DFT results

Calculations on HfSnPt2S8 (C2/m, No. 12) with LDA (remark: doubtful: it includes the strain energy of another functional's geometry) yield a formation energy of -0.84 eV/atom. With PBEsol, we obtain for Ba3SrNb2O9 (P-3m1, No. 164) ([11-20] axis strained uniaxially by -1.2%) an E_strain of 1.143 meV/atom and a uniaxial stress σ (positive in tension) of -1.875 GPa.